product complex of the gas-phase ligand exchange Mo(N(CH3)2)4 + AlH3 → MoH(N(CH3)2)3 + AlH2(N(CH3)2), spin-zero state by ωB97X-D3(BJ) -> Mo-N distance (bond that the reaction breaks) 2.30 Å, Mo-N Mayer bond order (bond that the reaction breaks) 0.40, Al-H distance (bond that the reaction breaks) 4.01 Å, Al-H Mayer bond order (bond that the reaction breaks) 0.00, Mo-H distance (bond that the reaction forms) 1.70 Å, Mo-H Mayer bond order (bond that the reaction forms) 0.90
the gas-phase protolysis MoOF4 + (CH3)2NNH2 → MoO(CH3N(CH3)NH)F3 + HF by ωB97X-D3(BJ) -> Mo-N distance (new bond in the first product) 1.97 Å, Mo-N Mayer bond order (new bond in the first product) 1.48, Hirshfeld charge on the Mo in the first product 0.95 e, H-F distance (new bond in the second product) 0.93 Å, H-F Mayer bond order (new bond in the second product) 0.97